First-principles data

compound, space group, case, theory, onset of strong absorption (10 per μm) [eV], reflectance at 589 nm [%], refractive index at 589 nm, extinction coefficient at 589 nm, refractive index at 193 nm, extinction coefficient at 193 nm
Bi2Mg2Sr, #139, -, DFT (r2SCAN), 1.765, 46.12, 4.705, 1.544, 0.745, 2.035
YSbO2F2, #115, -, hybrid DFT (HSE06), 4.248, 13.83, 2.184, 0.000, 1.909, 0.526
Ga2AgNaO4, #166, 1 + 1 superlattice, B3LYP, 4.659, 12.70, 2.107, 0.000, 2.069, 1.050
MgSr2Se3, #71, on the lattice of Ca2MgSe3, DFT (r2SCAN), 3.449, 18.56, 2.514, 0.000, 2.714, 1.419
HgRbCsTe, #216, -, B3LYP, 3.000, 19.18, 2.559, 0.000, 2.203, 0.702
IrCsRb2O6, #225, -, MS0, 1.643, 62.69, 2.149, 3.623, 2.675, 0.229
TiRb2F6, #225, -, B3PW91, 7.706, 3.709, 1.477, 0.000, 1.649, 0.000
BiCdO2I, #107, -, DFT (r2SCAN), 3.262, 21.32, 2.715, 0.001, 1.855, 1.885
HgK2Te2, #139, -, r2SCAN+D3(BJ), 3.094, 16.63, 2.377, 0.026, 1.841, 1.509
Ag2CaSe2, #139, -, MS0, 1.686, 35.53, 3.407, 1.310, 2.056, 1.663
TlSb2O4Br, P4/mmm, -, GW (G₀W₀@PBE), 2.803, 20.77, 2.675, 0.000, 2.391, 1.923
Ba2AuInO4, P4/mmm, -, SCAN, 3.684, 15.35, 2.288, 0.000, 1.918, 0.985
InKF2Cl2, #123, -, DFT (r2SCAN), 5.415, 5.463, 1.610, 0.000, 1.814, 0.325
YAgF4, P4/mmm, on the lattice of LaAgF4, TASK, 7.716, 3.332, 1.447, 0.000, 1.591, 0.022
RbNaO, F-43m, -, MVS, 3.247, 9.221, 1.872, 0.000, 1.800, 0.383
AlSb2O4Br, #123, -, hybrid DFT (HSE06), 3.934, 16.92, 2.398, 0.000, 2.730, 1.891